Computed values

Formula & Symmetry & Method & Remark & Highest Γ-point phonon frequency [cm-1] \\
\hline
strontium magnesium silicide SrMgSi & P$\bar{6}$m2, hexagonal & PET-MAD-S 1.6 (machine-learned potential) & without LO-TO splitting & 335 \\